{"compound": "C2Cr2N3Ti3", "space_group": "I4mm", "system": "same cell size and shape as Zr3Cr2C2N3", "method": "PBEsol", "net magnetic moment μ [μB per atom]": 0.51}
{"compound": "O6RuTaTi", "space_group": "P42nm", "system": "-0.5% (001) biaxial strain", "method": "BEEF-vdW", "net magnetic moment μ [μB per atom]": 0.11}
{"compound": "bcc Fe", "space_group": "Im-3m", "system": "+3% biaxial strain in the (110) plane, other dimensions held", "method": "OFR2", "net magnetic moment μ [μB per atom]": 2.26, "observed": "unstrained Fe (Im-3m): saturation moment per atom = 2.2 μB (bulk)"}
{"compound": "Cl6FeKY", "space_group": "P312", "method": "HSE06", "net magnetic moment μ [μB per atom]": 0.44}
{"compound": "Cu2GaMn", "space_group": "Fm-3m", "system": "relaxed from I4/mmm", "method": "rSCAN", "net magnetic moment μ [μB per atom]": 0.98}
{"compound": "Ce2Pt4ZnSn3", "space_group": "P-4m2", "system": "-0.75% biaxial strain in the (110) plane", "method": "SOGGA11", "net magnetic moment μ [μB per atom]": 0.15}
{"compound": "Mn3Pd4", "space_group": "C2/m", "method": "PBEsol", "remark": "not the ground state", "net magnetic moment μ [μB per atom]": 1.86}
{"compound": "Ba2PbMnO6", "space_group": "P-3m1", "system": "spins parallel", "method": "r2SCAN", "net magnetic moment μ [μB per atom]": 0.30}
{"compound": "In2Pu", "space_group": "Cmmm", "system": "+2.25% (100) biaxial strain", "method": "r2SCAN", "remark": "not the ground state; doubtful: it relaxed to a cell whose proportions differ from the given one's by over 8%", "net magnetic moment μ [μB per atom]": 0.00}
{"compound": "Ir3MnPd", "space_group": "Imm2", "method": "PBEsol", "remark": "not the ground state", "net magnetic moment μ [μB per atom]": 0.34}
{"compound": "Fe4NiPt5", "space_group": "P4/mmm", "system": "P = 1.5 GPa", "method": "r2SCAN", "net magnetic moment μ [μB per atom]": 1.54}
{"compound": "AsLiMn", "space_group": "P4/nmm", "system": "same cell size and shape as CrMnAs", "method": "LDA", "net magnetic moment μ [μB per atom]": 0.86}
{"compound": "AuCoNa2O4", "space_group": "Pm", "system": "P = 6 GPa", "method": "vdW-DF-C09", "net magnetic moment μ [μB per atom]": 0.00}
{"compound": "CoMnPd2Pt8", "space_group": "I4mm", "method": "HSE06", "net magnetic moment μ [μB per atom]": 0.43}
{"compound": "MgMnO3", "space_group": "Cmcm", "system": "same cell size and shape as MgVO3", "method": "r2SCAN", "net magnetic moment μ [μB per atom]": 0.60}
{"compound": "Al3FeMn2", "space_group": "P4/mmm", "method": "SOGGA", "net magnetic moment μ [μB per atom]": 0.00}